First-principles data

Q: What does TPSS give for tin oxide (SnO2) (P3221, no. 154) (remark: doubtful: it includes the strain energy of another functional's geometry)?
A: The heat of formation is -1.41 eV/atom.
In the lab, SnO2 (tetragonal, P42/mnm) shows a formation enthalpy of -577.63 kJ/mol (298 K).

Task: estimate the SevenNet-l3i5 (machine-learned potential) result for a neutral Al interstitial in In2GaAlO6 (P-6m2) (30-atom cell, from the pure elements).
Answer: defect formation enthalpy ΔHf 1.24 eV

Task: estimate the DFT-PBEsol result for a neutral In-on-P antisite in InGaPSb (Pmm2) (32-atom cell).
Answer: avg. 1NN radial relaxation around the defect (+ outward, − inward) 0.183 angstrom and largest host-atom relaxation distance 0.306 angstrom

Task: estimate the PW91 result for the (010) surface plane of titanium platinum silicide (TiPtSi) (Pnma, no. 62) (7.6 Å film).
Answer: workfunction 4.67 eV

Q: What does WC give for a neutral Co vacancy (site 2 of 2) in LiCo3O6 (C2/m) (30-atom cell, from the pure elements) (remark: doubtful: it includes the strain energy of another functional's geometry)?
A: The defect formation enthalpy ΔHf is 3.84 eV.

Q: What does SevenNet-l3i5 (machine-learned potential) give for cadmium zinc oxide (CdZnO2) (R3m, no. 160)?
A: The bulk modulus B0 is 111 GPa.

Q: What does PBE+D3(BJ) give for Sn3S4Te2 (P3m1, no. 156)?
A: The mass density is 5.480 g/cm3, the avg. NN distance rNN is 2.685 angstrom, the lattice parameter a is 3.775 angstrom, the unit-cell edge length c is 18.16 angstrom and the average distance between Te and its 3 nearest neighbours is 2.913 angstrom.

Task: estimate the DFT-PBEsol result for layered perovskite KLaTiO4(100) surface (5.7 Å film).
Answer: ionization potential 4.30 eV